Benchmark for Ce5Si3 (I4/mcm)

Density
- calculated, DFT-r2SCAN: 6.52 g/cm³
- lab: 6.079 g/cm³ (X-ray)

Lattice constant a
- calculated, DFT-PBEsol: 7.636 Å
- lab: 7.89 Å

Lattice constant c
- calculated, DFT-PBEsol: 12.57 Å
- lab: 13.77 Å

Band gap
- calculated, DFT-r2SCAN: 0.00 eV
- lab: 0 eV (Cr5B3 type, a metal, no gap)